Calculated properties

## Ac<sub>2</sub>CuO<sub>4</sub> in I4/mmm, No. 139
r²SCAN results
shear modulus: 71 GPa
Young's modulus: 183 GPa